Simulation summary

intermetallic HfFeCu₂ in #1
functional: DFT (r2SCAN)
V/N: 13.8 Å3/atom

V2Pd4Au3 in Immm, u: 4.5, double counting: fixed, bands: pbesol, kelvin: 600
functional: PBEsol+DMFT at 600 K with U = 4.5 eV and a fixed double counting, paramagnetic
DMFT gap in the paramagnetic phase: 0.0 eV
m*/m_band (DMFT): 1.67
DMFT electronic specific heat coefficient per formula unit: 26.9 mJ/(mol K²)
maximum persistent local magnetic moment along one axis in the paramagnetic state (DMFT): 1.05 μB
largest DMFT instantaneous local moment m_inst along the spin quantisation axis: 2.24 μB

NbRuSrBaO₆ in #70, double counting: following, bands: pbesol, kelvin: 600
functional: PBEsol+DMFT at 600 K, paramagnetic
DMFT gap in the paramagnetic phase: 0.0 eV
m*/m_band (DMFT): 1.91
DMFT electronic specific heat coefficient per formula unit: 15.5 mJ/(mol K²)
maximum persistent local magnetic moment along one axis in the paramagnetic state (DMFT): 0.57 μB
largest DMFT instantaneous local moment m_inst along the spin quantisation axis: 1.39 μB

intermetallic Os₂TaIn in #225
functional: hybrid DFT (HSE06)
calculated VBM–CBM gap: 0.19 eV

η-manganese(II) nitride, (112) face
functional: DFT (r2SCAN)
surface energy σ: 1.54 J/m^2

intermetallic FeCoAl₄ in #12
functional: DFT (r2SCAN)
ρ: 4.90 g cm⁻³
decomposition energy (negative if stable): 11 meV/atom
cohesive energy: 4.29 eV/atom
density of states at the Fermi level: 0.15 per eV per atom

Lu₂In₃P₅ (lutetium indium phosphide) in #156
functional: r2SCAN+rVV10
formation energy: -0.89 eV/atom

NbPd₃Te₃ (niobium palladium telluride) in #12
functional: r2SCAN+rVV10
ρ: 8.81 g cm⁻³
decomposition energy (negative if stable): 29 meV/atom
cohesive energy: 4.38 eV/atom
density of states at the Fermi level: 0.47 per eV per atom

LaAl₃Te₆ (lanthanum aluminum telluride) in #181
functional: r2SCAN+rVV10
net spin moment: 0.00 μB per atom

CuSrS₂O₆ in #4
functional: hybrid DFT (HSE06)
remark: the magnetic order is undecided
highest magnetic moment on any atom: 0.67 μB
J_s: 0.04 T

Nb3Mn3GeSiB in P-6
functional: DFT (PBEsol)
elastic shear modulus: 134 GPa
tensile modulus: 336 GPa

In₂RuNbO₈ (indium ruthenium niobium oxide) in #13
functional: DFT (r2SCAN)
formation energy: -1.93 eV/atom

Zr₃Nb₂Sn₂Ge (zirconium niobium tin germanide) in #46
functional: the RPA on formation and cohesion (on r2SCAN's orbitals)
RPA atomization energy per atom: 5.88 eV/atom

intermetallic Cs₃MgInSn₃ in #11
functional: DFT (r2SCAN)
V/N: 46.3 Å3/atom

LaHfO in P-3
functional: DFT (r2SCAN)
remark: the magnetic order is undecided
highest magnetic moment on any atom: 0.06 μB
J_s: 0.00 T
abs((N_↑ − N_↓)/(N_↑ + N_↓)) at E_F: 12 %
magnetic energy difference ΔE = E_other − E_FM (lowest-energy other order): 0.0 meV per magnetic atom

intermetallic CsAgSn₂ in #227
functional: DFT (r2SCAN)
net spin moment: 0.00 μB per atom

PtOF2 in Cmc21
functional: DFT (r2SCAN)
formation energy: -1.14 eV/atom

Ca₃LaAs₃ (calcium lanthanum arsenide) in #198
functional: G0W0 with spin-orbit coupling
calculated VBM–CBM gap: 1.85 eV

Ba2CuCoN2 in Pbcm
functional: DFT (r2SCAN)
highest magnetic moment on any atom: 1.47 μB
J_s: 0.00 T
magnetic energy difference ΔE = E_other − E_FM (lowest-energy other order): -35 meV per magnetic atom

molybdenum monocarbide (MoC) in #109, (112) face
functional: DFT (r2SCAN)
surface energy σ: 3.57 J/m^2

Ba₃NiTe₄ (barium nickel telluride) in #63
functional: DFT (r2SCAN)
remark: the magnetic order is undecided
highest magnetic moment on any atom: 0.35 μB
J_s: 0.00 T
abs((N_↑ − N_↓)/(N_↑ + N_↓)) at E_F: 0.00 %
magnetic energy difference ΔE = E_other − E_FM (lowest-energy other order): -1 meV per magnetic atom

CaCo₃Fe₈O₁₆ (calcium cobalt iron oxide) in #160
functional: r2SCAN+U
V/N: 11.2 Å3/atom

Li₇O₂ (lithium oxide) in #166
functional: DFT (r2SCAN)
ρ: 1.26 g cm⁻³
decomposition energy (negative if stable): 96 meV/atom
cohesive energy: 3.08 eV/atom
density of states at the Fermi level: 0.17 per eV per atom

Cr₂RuSb₆ (chromium ruthenium antimonide) in #14
functional: r2SCAN+rVV10
formation energy: -0.15 eV/atom